DFT results

formula & space group & method & Eb (lowest direct exciton) [eV] & energy of the first bright exciton [eV] \\
\hline
Ag2HfBr4Cl2 & C2/m & HSE06+BSE & 0.982 & 2.638 \\